{"formula": "Rb3Cu2F7", "sg": "I4/mmm, No. 139", "xc": "r²SCAN+U", "convex hull distance ΔE_hull [meV atom⁻¹]": 24, "ρ [g/cm³]": 4.60}